Relaxed structures from a DFT study of Mo on Si's site at the threading edge (a-type) dislocation in SiC (P63mc)

They can include metastable forms and reference structures, such as a clean host or a free molecule. Learned potentials proposed many of the starting structures, and made any amorphous part.

The defect in the dipole's cell (C240MoSi239, charge -2), relaxed in r2SCAN:
480
Lattice="13.9724 -16.1839 0.0157 16.7774 16.1839 -0.0009 0 0 10.0766" pbc="T T T"
Si 21.332 -8.537 0.015
Si 19.749 -5.74 0.024
Si 22.867 -5.722 0.027
Si 3.001 -3.274 0.006
Si 8.899 -3.328 0.008
Si 24.544 -3.03 0.036
Si 26.486 -0.395 0.037
Si 29.587 -0.438 0.019
Si 4.052 2.108 0.012
Si 7.654 2.101 0.021
Si 25.466 2.324 0.014
Si 28.491 2.259 0.014
Si 12.032 10.417 0.003
Si 16.801 13.045 0.003
Si 13.728 13.085 0.007
Si 21.28 -2.887 0.075
Si 4.798 -0.776 0.077
Si 7.104 -0.8 0.11
Si 19.165 -0.269 0.082
Si 23.299 -0.278 0.12
C 5.95 -3.477 1.849
C 16.867 2.386 1.846
C 19.74 2.584 1.813
C 22.643 2.555 1.839
C 14.85 -13.966 1.902
C 13.501 -11.272 1.9
C 16.631 -11.316 1.909
C 10.439 -11.236 1.891
C 9.004 -8.582 1.882
C 12.04 -8.599 1.893
C 15.116 -8.59 1.902
C 18.228 -8.574 1.909
C 21.33 -8.541 1.913
C 7.48 -6.007 1.875
C 10.5 -5.955 1.887
C 13.525 -5.903 1.895
C 16.608 -5.852 1.901
C 19.735 -5.748 1.922
C 22.877 -5.73 1.921
C 8.898 -3.358 1.884
C 3.014 -3.269 1.888
C 11.843 -3.221 1.894
C 14.872 -3.168 1.896
C 17.99 -3.07 1.902
C 24.575 -3.048 1.928
C 21.267 -2.923 1.948
C 7.278 -0.755 1.938
C 4.666 -0.689 1.926
C 1.831 -0.496 1.877
C 10.022 -0.54 1.883
C 12.958 -0.455 1.885
C 15.958 -0.396 1.88
C 26.532 -0.403 1.918
C 29.59 -0.442 1.904
C 18.971 -0.199 1.932
C 4.114 2.093 1.897
C 7.515 2.06 1.903
C 10.784 2.218 1.89
C 13.888 2.298 1.875
C 25.518 2.342 1.89
C 28.524 2.258 1.898
C 5.823 4.814 1.894
C 8.981 4.889 1.901
C 12.107 4.978 1.888
C 15.164 5.033 1.873
C 18.159 5.107 1.861
C 21.186 5.142 1.867
C 24.21 5.054 1.875
C 10.465 7.682 1.896
C 13.561 7.702 1.886
C 16.609 7.717 1.877
C 19.648 7.692 1.873
C 22.724 7.653 1.874
C 21.195 10.214 1.873
C 18.171 10.328 1.881
C 12.042 10.401 1.895
C 15.13 10.379 1.887
C 16.809 13.03 1.89
C 13.748 13.067 1.897
C 23.45 -0.214 1.971
Si 13.211 -14.859 2.531
Si 11.923 -12.157 2.528
Si 15.02 -12.184 2.525
Si 10.503 -9.484 2.525
Si 13.566 -9.492 2.527
Si 16.671 -9.495 2.528
Si 19.789 -9.506 2.528
Si 9 -6.854 2.522
Si 5.943 -6.821 2.52
Si 12.028 -6.833 2.524
Si 15.091 -6.786 2.526
Si 18.208 -6.717 2.531
Si 21.315 -6.665 2.535
Si 4.441 -4.255 2.514
Si 7.449 -4.294 2.515
Si 10.415 -4.206 2.521
Si 13.405 -4.116 2.523
Si 16.499 -4.037 2.525
Si 26.1 -3.984 2.543
Si 19.709 -3.841 2.539
Si 5.965 -1.779 2.511
Si 8.717 -1.611 2.521
Si 3.182 -1.509 2.534
Si 11.563 -1.433 2.518
Si 14.55 -1.374 2.514
Si 17.627 -1.272 2.512
Si 27.988 -1.339 2.539
Si 5.731 0.961 2.467
Si 9.298 1.186 2.503
Si 2.373 1.253 2.506
Si 12.451 1.321 2.508
Si 15.49 1.381 2.501
Si 26.924 1.365 2.533
Si 18.426 1.519 2.479
Si 23.949 1.481 2.526
Si 21.182 1.697 2.499
Si 4.215 3.912 2.501
Si 7.427 3.898 2.5
Si 10.6 4.023 2.507
Si 13.69 4.086 2.506
Si 16.711 4.144 2.497
Si 25.658 4.089 2.523
Si 22.672 4.241 2.516
Si 19.687 4.267 2.5
Si 8.928 6.731 2.516
Si 12.032 6.784 2.515
Si 15.1 6.806 2.511
Si 18.127 6.833 2.51
Si 21.18 6.843 2.516
Si 24.238 6.772 2.519
Si 19.659 9.41 2.517
Si 10.458 9.518 2.521
Si 13.573 9.492 2.518
Si 16.632 9.468 2.517
Si 18.257 12.076 2.521
Si 15.24 12.151 2.522
Si 17.055 14.805 2.519
Si 22.874 -3.842 2.552
Si 24.843 -1.257 2.559
Mo 21.08 -0.683 2.988
C 5.951 -1.866 4.328
C 21.151 1.602 4.314
C 13.264 -14.864 4.431
C 11.945 -12.166 4.424
C 15.038 -12.187 4.426
C 10.508 -9.496 4.416
C 13.572 -9.5 4.423
C 16.675 -9.498 4.43
C 19.791 -9.522 4.437
C 8.999 -6.869 4.406
C 5.941 -6.83 4.4
C 12.023 -6.847 4.416
C 15.083 -6.796 4.426
C 18.207 -6.722 4.439
C 21.32 -6.686 4.445
C 4.437 -4.282 4.387
C 7.45 -4.325 4.391
C 10.409 -4.234 4.405
C 13.38 -4.134 4.418
C 16.476 -4.052 4.43
C 26.153 -4.012 4.445
C 8.743 -1.69 4.401
C 3.228 -1.53 4.408
C 11.52 -1.462 4.413
C 14.493 -1.399 4.41
C 28.062 -1.356 4.435
C 17.541 -1.299 4.4
C 24.993 -1.308 4.447
C 5.664 1.047 4.415
C 9.266 1.181 4.42
C 2.411 1.257 4.418
C 12.39 1.308 4.413
C 15.42 1.363 4.402
C 24.004 1.435 4.421
C 26.984 1.352 4.429
C 18.335 1.542 4.368
C 4.217 3.921 4.412
C 7.415 3.87 4.415
C 10.583 4.008 4.412
C 13.667 4.07 4.407
C 16.684 4.14 4.395
C 25.672 4.07 4.419
C 22.674 4.205 4.395
C 19.676 4.256 4.381
C 8.922 6.711 4.42
C 12.031 6.766 4.415
C 15.096 6.796 4.406
C 18.123 6.826 4.395
C 21.178 6.834 4.394
C 24.237 6.76 4.404
C 19.658 9.399 4.396
C 10.481 9.481 4.427
C 13.589 9.476 4.417
C 16.641 9.461 4.405
C 15.276 12.137 4.414
C 18.279 12.065 4.401
C 17.113 14.788 4.415
C 22.978 -3.956 4.464
C 19.712 -3.839 4.457
C 22.009 -1.296 4.55
Si 18.964 -0.169 4.883
Si 14.876 -13.972 5.05
Si 10.441 -11.258 5.047
Si 13.51 -11.282 5.046
Si 16.636 -11.316 5.042
Si 8.997 -8.603 5.043
Si 12.039 -8.612 5.045
Si 15.116 -8.595 5.045
Si 18.233 -8.571 5.048
Si 7.475 -6.03 5.041
Si 10.493 -5.977 5.043
Si 13.516 -5.914 5.043
Si 16.604 -5.851 5.047
Si 5.947 -3.522 5.046
Si 8.889 -3.415 5.047
Si 3.04 -3.285 5.035
Si 11.818 -3.238 5.04
Si 14.847 -3.174 5.038
Si 17.978 -3.049 5.045
Si 4.783 -0.705 5.001
Si 12.906 -0.473 5.04
Si 15.921 -0.415 5.027
Si 7.509 2.02 5.038
Si 4.11 2.108 5.022
Si 10.762 2.21 5.034
Si 13.859 2.274 5.031
Si 16.837 2.367 5.026
Si 22.591 2.43 5.009
Si 19.755 2.498 4.991
Si 5.822 4.807 5.031
Si 8.974 4.869 5.027
Si 12.101 4.961 5.029
Si 15.157 5.016 5.027
Si 24.198 5.016 5.039
Si 18.16 5.079 5.023
Si 21.181 5.099 5.019
Si 22.717 7.631 5.036
Si 10.471 7.664 5.035
Si 13.565 7.689 5.034
Si 16.614 7.702 5.031
Si 19.649 7.672 5.031
Si 21.192 10.196 5.037
Si 18.181 10.317 5.034
Si 12.061 10.384 5.042
Si 15.146 10.369 5.037
Si 16.842 13.02 5.038
Si 13.789 13.059 5.041
Si 21.331 -8.543 5.05
Si 22.904 -5.763 5.058
Si 19.751 -5.727 5.053
Si 24.634 -3.072 5.065
Si 21.435 -2.966 5.098
Si 7.257 -1.009 5.093
Si 9.96 -0.559 5.061
Si 1.909 -0.505 5.058
Si 29.651 -0.454 5.059
Si 26.598 -0.42 5.058
Si 23.536 -0.328 5.059
Si 28.551 2.241 5.053
Si 25.526 2.295 5.057
C 18.966 -0.325 6.823
C 14.868 -13.966 6.944
C 13.506 -11.269 6.936
C 16.629 -11.309 6.938
C 10.444 -11.242 6.932
C 9.006 -8.574 6.922
C 12.04 -8.593 6.931
C 15.115 -8.587 6.938
C 18.233 -8.579 6.947
C 7.482 -5.997 6.915
C 10.492 -5.943 6.924
C 13.518 -5.897 6.934
C 16.609 -5.851 6.944
C 5.948 -3.499 6.907
C 3.034 -3.281 6.904
C 8.865 -3.346 6.914
C 11.811 -3.216 6.925
C 14.855 -3.166 6.931
C 17.993 -3.074 6.945
C 5.126 -0.785 6.876
C 6.767 -0.807 6.889
C 2.033 -0.509 6.94
C 9.804 -0.545 6.939
C 12.871 -0.465 6.928
C 15.914 -0.417 6.917
C 29.68 -0.448 6.947
C 23.581 -0.323 6.949
C 4.109 2.113 6.926
C 7.589 2.091 6.935
C 10.801 2.23 6.93
C 13.883 2.29 6.922
C 16.877 2.35 6.91
C 25.532 2.308 6.941
C 28.548 2.251 6.942
C 22.638 2.544 6.884
C 19.757 2.564 6.871
C 5.832 4.796 6.933
C 8.998 4.901 6.923
C 12.114 4.984 6.922
C 15.17 5.027 6.915
C 18.164 5.11 6.901
C 24.211 5.061 6.916
C 21.185 5.17 6.889
C 10.47 7.682 6.932
C 13.567 7.704 6.925
C 16.614 7.722 6.915
C 19.646 7.707 6.907
C 22.723 7.671 6.912
C 21.193 10.222 6.911
C 18.178 10.336 6.914
C 12.049 10.4 6.937
C 15.141 10.385 6.925
C 16.841 13.033 6.922
C 13.773 13.069 6.932
C 21.333 -8.549 6.95
C 19.747 -5.747 6.955
C 22.877 -5.738 6.962
C 24.591 -3.058 6.967
C 21.303 -2.894 6.995
C 26.606 -0.412 6.952
Si 4.573 -2.494 7.545
Si 17.339 0.569 7.528
Si 20.126 0.87 7.521
Si 15.338 3.245 7.549
Si 18.268 3.369 7.533
Si 21.199 3.467 7.533
Si 16.65 5.965 7.548
Si 19.663 5.984 7.548
Si 16.522 -13.11 7.571
Si 13.356 -13.048 7.571
Si 11.991 -10.366 7.566
Si 15.083 -10.389 7.566
Si 18.229 -10.429 7.568
Si 8.965 -10.312 7.563
Si 7.487 -7.714 7.561
Si 10.521 -7.7 7.563
Si 13.567 -7.687 7.565
Si 16.661 -7.668 7.567
Si 19.775 -7.607 7.572
Si 22.876 -7.581 7.578
Si 5.952 -5.184 7.562
Si 8.959 -5.093 7.566
Si 11.966 -5 7.562
Si 15.023 -4.962 7.563
Si 18.132 -4.882 7.567
Si 24.479 -4.856 7.583
Si 21.304 -4.771 7.598
Si 7.336 -2.544 7.568
Si 10.244 -2.327 7.562
Si 13.258 -2.254 7.558
Si 16.332 -2.198 7.557
Si 26.244 -2.184 7.583
Si 19.509 -2.059 7.551
Si 23.063 -2.064 7.606
Si 3.752 0.34 7.567
Si 8.088 0.338 7.584
Si 0.556 0.446 7.563
Si 11.239 0.453 7.564
Si 14.309 0.509 7.555
Si 25.162 0.544 7.6
Si 28.206 0.482 7.58
Si 22.344 0.85 7.56
Si 5.842 2.928 7.569
Si 9.133 3.094 7.555
Si 12.291 3.191 7.553
Si 27.075 3.177 7.573
Si 24.131 3.324 7.553
Si 7.391 5.778 7.554
Si 10.526 5.864 7.553
Si 13.622 5.915 7.551
Si 22.715 5.951 7.554
Si 21.186 8.507 7.555
Si 12.02 8.601 7.558
Si 15.098 8.612 7.554
Si 18.141 8.589 7.552
Si 19.722 11.157 7.555
Si 13.626 11.29 7.56
Si 16.697 11.263 7.556
Si 18.416 13.901 7.556
Si 15.371 13.962 7.559
C 8.959 -10.3 9.445
C 7.492 -7.693 9.441
C 5.957 -5.151 9.433
C 8.976 -5.074 9.449
C 4.516 -2.48 9.428
C 7.393 -2.502 9.435
C 3.563 0.368 9.435
C 8.28 0.376 9.441
C 11.341 0.477 9.446
C 14.388 0.531 9.445
C 17.453 0.599 9.428
C 20.405 0.882 9.424
C 22.035 0.866 9.446
C 15.37 3.271 9.432
C 24.108 3.339 9.421
C 18.298 3.389 9.4
C 21.205 3.529 9.398
C 13.631 5.93 9.446
C 16.658 5.979 9.433
C 19.665 6.012 9.427
C 22.722 5.978 9.431
C 21.192 8.524 9.436
C 15.094 8.623 9.447
C 18.137 8.602 9.44
C 19.709 11.165 9.444
C 16.682 11.274 9.45
C 18.367 13.914 9.448
C 14.433 -15.723 9.463
C 16.495 -13.102 9.474
C 13.325 -13.034 9.466
C 11.982 -10.354 9.458
C 15.075 -10.381 9.468
C 18.23 -10.435 9.475
C 10.525 -7.688 9.451
C 13.57 -7.676 9.461
C 16.665 -7.666 9.469
C 19.772 -7.607 9.478
C 22.874 -7.581 9.481
C 11.981 -4.983 9.457
C 15.038 -4.951 9.462
C 18.142 -4.878 9.47
C 21.301 -4.778 9.496
C 24.464 -4.847 9.484
C 10.292 -2.302 9.451
C 13.303 -2.237 9.455
C 16.374 -2.186 9.459
C 26.196 -2.177 9.483
C 19.554 -2.058 9.48
C 22.999 -2.069 9.517
C 28.127 0.496 9.471
C 25.032 0.567 9.489
C 5.846 2.885 9.466
C 9.162 3.11 9.463
C 12.325 3.21 9.45
C 27.045 3.196 9.457
C 7.391 5.775 9.462
C 10.534 5.875 9.458
C 12.016 8.611 9.457
C 13.609 11.299 9.456
C 15.325 13.971 9.455
Si 16.945 2.366 10.048
Si 19.819 2.562 10.044
Si 14.815 -13.961 10.089
Si 13.486 -11.262 10.086
Si 16.614 -11.303 10.088
Si 10.423 -11.232 10.085
Si 8.999 -8.568 10.081
Si 12.037 -8.585 10.083
Si 15.114 -8.578 10.085
Si 18.234 -8.571 10.088
Si 7.482 -5.976 10.08
Si 10.503 -5.934 10.082
Si 13.533 -5.882 10.082
Si 16.624 -5.835 10.083
Si 5.948 -3.436 10.063
Si 11.85 -3.195 10.083
Si 14.896 -3.143 10.081
Si 18.032 -3.048 10.086
Si 1.899 -0.497 10.071
Si 9.945 -0.52 10.08
Si 12.965 -0.444 10.077
Si 16.028 -0.387 10.074
Si 10.858 2.244 10.075
Si 13.946 2.306 10.067
Si 22.579 2.546 10.065
Si 5.833 4.797 10.071
Si 9.014 4.916 10.077
Si 12.135 4.997 10.071
Si 15.192 5.039 10.064
Si 18.188 5.109 10.062
Si 24.192 5.057 10.076
Si 21.188 5.185 10.074
Si 10.472 7.696 10.076
Si 13.568 7.716 10.072
Si 16.617 7.725 10.07
Si 19.65 7.717 10.073
Si 22.727 7.679 10.076
Si 21.196 10.241 10.076
Si 18.166 10.34 10.076
Si 15.126 10.394 10.076

The defect in the dipole's cell (C240MoSi239, charge +2), relaxed in r2SCAN:
480
Lattice="13.9724 -16.1839 0.0157 16.7774 16.1839 -0.0009 0 0 10.0766" pbc="T T T"
Si 3.004 -3.273 0.005
Si 8.898 -3.327 0.01
Si 11.845 -3.199 0.01
Si 9.943 -0.521 0.009
Si 12.958 -0.448 0.01
Si 16.017 -0.398 0.019
Si 26.5 -0.404 0.012
Si 23.322 -0.281 0.021
Si 4.053 2.107 0.013
Si 7.653 2.101 0.026
Si 10.853 2.244 0.007
Si 13.935 2.308 0.007
Si 9.013 4.916 0.004
Si 12.133 4.999 0.003
Si 16.808 13.044 0
Si 4.8 -0.775 0.077
Si 7.105 -0.799 0.111
Si 19.174 -0.28 0.076
C 5.953 -3.476 1.848
C 22.655 2.54 1.828
C 19.735 2.568 1.832
C 14.851 -13.967 1.9
C 13.502 -11.275 1.898
C 16.633 -11.314 1.909
C 10.441 -11.242 1.887
C 9.005 -8.586 1.881
C 12.042 -8.602 1.892
C 15.117 -8.592 1.901
C 18.232 -8.568 1.907
C 21.332 -8.532 1.91
C 7.482 -6.009 1.875
C 10.502 -5.957 1.887
C 13.527 -5.905 1.896
C 16.61 -5.852 1.9
C 19.745 -5.735 1.909
C 22.878 -5.722 1.904
C 8.901 -3.358 1.886
C 3.015 -3.27 1.887
C 11.848 -3.222 1.898
C 14.878 -3.169 1.901
C 18 -3.074 1.903
C 24.591 -3.052 1.902
C 21.29 -2.9 1.884
C 4.668 -0.687 1.927
C 7.283 -0.75 1.94
C 1.829 -0.496 1.876
C 10.031 -0.54 1.888
C 12.976 -0.458 1.896
C 16.001 -0.405 1.906
C 26.512 -0.405 1.903
C 29.581 -0.444 1.899
C 23.378 -0.251 1.947
C 4.115 2.094 1.898
C 7.518 2.063 1.907
C 10.787 2.218 1.898
C 13.893 2.294 1.891
C 25.521 2.328 1.877
C 28.525 2.253 1.891
C 16.882 2.369 1.877
C 5.825 4.817 1.895
C 8.983 4.893 1.904
C 12.108 4.979 1.895
C 15.168 5.027 1.887
C 24.216 5.048 1.871
C 18.16 5.1 1.873
C 21.186 5.133 1.872
C 22.725 7.648 1.874
C 10.465 7.687 1.894
C 13.563 7.7 1.889
C 16.611 7.713 1.882
C 19.65 7.688 1.876
C 21.196 10.213 1.873
C 18.172 10.326 1.882
C 12.046 10.399 1.887
C 15.133 10.377 1.885
C 16.81 13.029 1.886
C 13.753 13.066 1.887
C 19.085 -0.231 1.966
Si 13.221 -14.86 2.527
Si 11.931 -12.157 2.525
Si 15.025 -12.185 2.524
Si 10.506 -9.483 2.523
Si 13.567 -9.494 2.526
Si 16.67 -9.499 2.527
Si 19.789 -9.51 2.527
Si 9 -6.852 2.522
Si 5.945 -6.817 2.52
Si 12.026 -6.835 2.525
Si 15.085 -6.793 2.526
Si 18.199 -6.726 2.527
Si 21.316 -6.675 2.528
Si 4.444 -4.252 2.514
Si 7.45 -4.293 2.516
Si 10.414 -4.207 2.523
Si 13.4 -4.122 2.526
Si 16.485 -4.051 2.526
Si 26.13 -3.996 2.531
Si 19.673 -3.879 2.53
Si 22.944 -3.885 2.537
Si 5.968 -1.777 2.512
Si 8.719 -1.612 2.524
Si 3.184 -1.509 2.533
Si 11.566 -1.437 2.523
Si 14.558 -1.383 2.52
Si 17.671 -1.288 2.517
Si 24.888 -1.286 2.542
Si 27.995 -1.346 2.531
Si 5.734 0.961 2.47
Si 9.292 1.184 2.508
Si 2.379 1.251 2.506
Si 12.444 1.32 2.518
Si 15.481 1.38 2.515
Si 26.945 1.367 2.525
Si 18.431 1.492 2.494
Si 23.977 1.5 2.516
Si 21.184 1.789 2.531
Si 4.216 3.91 2.502
Si 7.426 3.897 2.503
Si 10.597 4.022 2.514
Si 13.685 4.089 2.518
Si 16.709 4.147 2.513
Si 25.67 4.095 2.519
Si 19.685 4.283 2.512
Si 22.682 4.261 2.511
Si 8.929 6.728 2.517
Si 12.034 6.784 2.519
Si 15.102 6.807 2.519
Si 18.13 6.84 2.517
Si 24.242 6.78 2.517
Si 21.182 6.852 2.517
Si 19.662 9.414 2.519
Si 10.472 9.512 2.516
Si 13.583 9.488 2.517
Si 16.637 9.47 2.519
Si 15.253 12.147 2.518
Si 18.263 12.076 2.52
Si 17.058 14.803 2.516
Mo 21.484 -0.925 2.623
C 5.95 -1.867 4.328
C 21.185 1.746 4.304
C 13.267 -14.867 4.426
C 11.949 -12.168 4.42
C 15.041 -12.188 4.424
C 10.51 -9.498 4.414
C 13.574 -9.502 4.422
C 16.677 -9.498 4.429
C 19.792 -9.52 4.436
C 9 -6.87 4.405
C 5.941 -6.832 4.399
C 12.024 -6.849 4.416
C 15.084 -6.799 4.426
C 18.207 -6.723 4.434
C 21.319 -6.681 4.436
C 4.438 -4.283 4.386
C 7.45 -4.326 4.391
C 10.409 -4.236 4.406
C 13.381 -4.138 4.421
C 16.476 -4.058 4.431
C 26.146 -4.007 4.433
C 22.949 -3.901 4.444
C 19.706 -3.842 4.44
C 8.743 -1.691 4.403
C 3.228 -1.532 4.407
C 11.518 -1.466 4.417
C 14.489 -1.411 4.417
C 28.054 -1.36 4.424
C 17.562 -1.338 4.403
C 24.964 -1.306 4.421
C 21.858 -1.177 4.397
C 5.672 1.05 4.417
C 9.264 1.181 4.425
C 2.415 1.256 4.417
C 12.389 1.308 4.423
C 15.418 1.371 4.419
C 24.014 1.447 4.403
C 26.989 1.351 4.418
C 18.335 1.531 4.405
C 4.219 3.921 4.412
C 7.416 3.871 4.417
C 10.582 4.01 4.418
C 13.664 4.074 4.418
C 16.685 4.14 4.412
C 25.677 4.07 4.413
C 19.678 4.246 4.392
C 22.68 4.222 4.389
C 8.922 6.714 4.42
C 12.027 6.773 4.418
C 15.096 6.796 4.413
C 18.127 6.821 4.401
C 21.178 6.831 4.395
C 24.238 6.762 4.401
C 19.659 9.398 4.397
C 10.471 9.501 4.42
C 13.588 9.479 4.415
C 16.643 9.458 4.406
C 15.275 12.136 4.41
C 18.28 12.064 4.4
C 17.111 14.786 4.411
Si 14.887 -13.972 5.049
Si 10.456 -11.252 5.045
Si 13.518 -11.282 5.045
Si 16.64 -11.32 5.042
Si 9.005 -8.597 5.043
Si 12.043 -8.612 5.044
Si 15.117 -8.601 5.045
Si 18.232 -8.584 5.048
Si 21.33 -8.556 5.049
Si 7.477 -6.028 5.042
Si 10.494 -5.977 5.044
Si 13.513 -5.92 5.045
Si 16.597 -5.867 5.048
Si 19.746 -5.761 5.049
Si 5.948 -3.522 5.046
Si 8.887 -3.416 5.049
Si 3.042 -3.285 5.035
Si 11.813 -3.242 5.045
Si 14.837 -3.188 5.048
Si 4.783 -0.706 5.003
Si 23.579 -0.276 5.037
Si 7.5 2.018 5.041
Si 4.116 2.107 5.024
Si 10.749 2.211 5.042
Si 28.569 2.245 5.049
Si 13.834 2.288 5.048
Si 22.659 2.486 5.041
Si 5.822 4.801 5.033
Si 8.969 4.865 5.03
Si 12.089 4.966 5.038
Si 15.144 5.026 5.042
Si 24.221 5.034 5.043
Si 18.151 5.09 5.042
Si 21.184 5.114 5.031
Si 22.72 7.638 5.038
Si 10.464 7.665 5.035
Si 13.562 7.692 5.038
Si 16.612 7.705 5.038
Si 19.65 7.68 5.037
Si 21.194 10.199 5.039
Si 18.184 10.319 5.036
Si 12.063 10.384 5.037
Si 15.149 10.368 5.037
Si 16.848 13.02 5.037
Si 13.797 13.056 5.036
Si 22.892 -5.764 5.051
Si 17.968 -3.094 5.058
Si 24.643 -3.074 5.059
Si 21.364 -2.995 5.074
Si 7.254 -1.011 5.097
Si 9.951 -0.559 5.067
Si 1.913 -0.505 5.058
Si 12.881 -0.469 5.053
Si 29.66 -0.451 5.055
Si 15.835 -0.386 5.062
Si 26.615 -0.41 5.05
Si 18.587 -0.101 5.143
Si 25.56 2.311 5.052
Si 16.8 2.396 5.06
Si 19.731 2.521 5.051
C 14.87 -13.968 6.942
C 13.508 -11.271 6.934
C 16.631 -11.31 6.937
C 10.445 -11.243 6.929
C 9.007 -8.575 6.921
C 12.041 -8.595 6.93
C 15.116 -8.589 6.938
C 18.233 -8.579 6.946
C 21.333 -8.546 6.948
C 7.483 -5.997 6.915
C 10.492 -5.944 6.925
C 13.518 -5.899 6.934
C 16.608 -5.854 6.943
C 19.744 -5.746 6.946
C 22.874 -5.728 6.949
C 5.949 -3.498 6.907
C 3.036 -3.282 6.904
C 8.865 -3.347 6.915
C 11.81 -3.218 6.928
C 14.854 -3.168 6.936
C 17.991 -3.08 6.946
C 24.591 -3.058 6.949
C 5.127 -0.784 6.876
C 6.765 -0.806 6.891
C 2.033 -0.51 6.939
C 9.802 -0.546 6.944
C 12.866 -0.466 6.937
C 29.676 -0.451 6.942
C 15.905 -0.412 6.941
C 26.596 -0.417 6.938
C 18.939 -0.32 6.903
C 23.543 -0.33 6.901
C 4.112 2.113 6.927
C 7.587 2.092 6.938
C 10.798 2.231 6.938
C 28.548 2.249 6.937
C 13.879 2.294 6.938
C 25.529 2.307 6.933
C 16.87 2.359 6.94
C 19.751 2.567 6.9
C 22.641 2.552 6.891
C 5.833 4.797 6.934
C 8.996 4.903 6.926
C 12.111 4.987 6.93
C 15.168 5.03 6.928
C 18.164 5.111 6.916
C 24.214 5.062 6.915
C 21.186 5.172 6.895
C 10.468 7.688 6.93
C 13.567 7.706 6.928
C 16.615 7.722 6.92
C 19.648 7.708 6.911
C 22.725 7.671 6.912
C 21.194 10.222 6.911
C 18.179 10.335 6.915
C 12.049 10.401 6.93
C 15.143 10.384 6.924
C 16.843 13.031 6.919
C 13.774 13.067 6.924
C 21.294 -2.862 6.954
Si 4.574 -2.493 7.546
Si 22.336 0.86 7.538
Si 21.202 3.486 7.544
Si 16.527 -13.112 7.571
Si 13.366 -13.047 7.569
Si 11.998 -10.364 7.565
Si 15.086 -10.392 7.566
Si 18.23 -10.436 7.569
Si 8.975 -10.305 7.563
Si 7.491 -7.708 7.561
Si 10.524 -7.698 7.564
Si 13.567 -7.691 7.565
Si 16.658 -7.678 7.567
Si 19.772 -7.622 7.569
Si 22.874 -7.59 7.572
Si 5.954 -5.18 7.563
Si 8.959 -5.092 7.567
Si 11.963 -5.003 7.564
Si 15.016 -4.971 7.566
Si 18.122 -4.901 7.567
Si 24.486 -4.864 7.568
Si 21.301 -4.791 7.568
Si 7.336 -2.543 7.57
Si 10.239 -2.328 7.566
Si 13.247 -2.257 7.565
Si 16.315 -2.209 7.569
Si 26.257 -2.19 7.569
Si 19.492 -2.087 7.558
Si 23.07 -2.078 7.565
Si 3.755 0.34 7.568
Si 8.083 0.338 7.588
Si 0.562 0.446 7.561
Si 11.226 0.455 7.574
Si 14.278 0.517 7.578
Si 25.169 0.549 7.571
Si 28.215 0.484 7.573
Si 17.272 0.606 7.603
Si 20.114 0.89 7.554
Si 5.842 2.925 7.572
Si 9.125 3.094 7.561
Si 12.276 3.196 7.565
Si 27.089 3.182 7.568
Si 15.317 3.26 7.574
Si 24.146 3.339 7.555
Si 18.256 3.389 7.562
Si 7.389 5.771 7.556
Si 10.52 5.864 7.557
Si 13.615 5.92 7.56
Si 16.644 5.975 7.56
Si 19.662 5.997 7.557
Si 22.721 5.963 7.557
Si 21.189 8.514 7.558
Si 12.02 8.599 7.556
Si 15.098 8.614 7.557
Si 18.142 8.595 7.556
Si 19.725 11.16 7.556
Si 13.633 11.286 7.555
Si 16.702 11.263 7.555
Si 18.421 13.901 7.555
Si 15.38 13.96 7.554
C 8.962 -10.301 9.443
C 7.493 -7.695 9.441
C 5.959 -5.151 9.434
C 8.978 -5.074 9.449
C 4.517 -2.479 9.428
C 7.395 -2.5 9.436
C 3.562 0.369 9.436
C 8.285 0.378 9.445
C 20.413 0.88 9.437
C 22.038 0.869 9.425
C 24.113 3.338 9.42
C 18.298 3.385 9.424
C 21.204 3.528 9.408
C 16.659 5.977 9.444
C 19.666 6.01 9.435
C 22.723 5.976 9.434
C 21.194 8.523 9.438
C 15.096 8.62 9.449
C 18.138 8.6 9.443
C 19.711 11.165 9.444
C 16.684 11.273 9.448
C 18.368 13.913 9.446
C 15.326 13.969 9.449
C 14.43 -15.725 9.461
C 16.495 -13.102 9.473
C 13.324 -13.038 9.463
C 11.983 -10.357 9.456
C 15.075 -10.383 9.467
C 18.231 -10.432 9.475
C 10.526 -7.69 9.451
C 13.57 -7.678 9.461
C 16.664 -7.667 9.468
C 19.773 -7.601 9.474
C 22.875 -7.573 9.476
C 11.983 -4.984 9.458
C 15.038 -4.953 9.463
C 18.14 -4.88 9.468
C 21.302 -4.771 9.471
C 24.468 -4.849 9.469
C 10.295 -2.302 9.455
C 13.306 -2.238 9.461
C 16.377 -2.188 9.467
C 26.199 -2.182 9.468
C 19.557 -2.066 9.471
C 23.005 -2.073 9.473
C 11.346 0.477 9.455
C 14.396 0.528 9.465
C 28.119 0.491 9.464
C 17.461 0.594 9.479
C 25.02 0.553 9.471
C 5.848 2.887 9.469
C 9.164 3.112 9.468
C 12.326 3.211 9.462
C 27.045 3.19 9.451
C 15.372 3.269 9.455
C 7.392 5.78 9.463
C 10.535 5.879 9.461
C 13.633 5.929 9.454
C 12.019 8.611 9.455
C 13.613 11.297 9.451
Si 19.819 2.567 10.047
Si 22.587 2.554 10.043
Si 14.82 -13.962 10.087
Si 13.489 -11.263 10.085
Si 16.614 -11.306 10.088
Si 10.429 -11.229 10.08
Si 9.002 -8.563 10.079
Si 12.037 -8.586 10.082
Si 15.111 -8.583 10.084
Si 18.23 -8.578 10.085
Si 21.332 -8.541 10.088
Si 7.483 -5.972 10.08
Si 10.501 -5.934 10.082
Si 13.526 -5.887 10.083
Si 16.613 -5.846 10.082
Si 19.741 -5.75 10.083
Si 22.878 -5.729 10.08
Si 5.949 -3.434 10.064
Si 14.886 -3.153 10.084
Si 18.018 -3.065 10.078
Si 24.567 -3.046 10.079
Si 21.284 -2.907 10.054
Si 1.902 -0.498 10.069
Si 29.594 -0.441 10.088
Si 25.478 2.329 10.074
Si 28.5 2.259 10.084
Si 16.937 2.377 10.078
Si 5.832 4.794 10.073
Si 15.189 5.045 10.078
Si 18.187 5.12 10.072
Si 24.2 5.068 10.071
Si 21.19 5.197 10.076
Si 10.477 7.695 10.074
Si 13.573 7.716 10.075
Si 16.62 7.73 10.076
Si 19.652 7.725 10.076
Si 22.73 7.687 10.076
Si 21.199 10.245 10.077
Si 18.17 10.342 10.077
Si 12.045 10.41 10.07
Si 15.135 10.393 10.074
Si 13.744 13.078 10.072
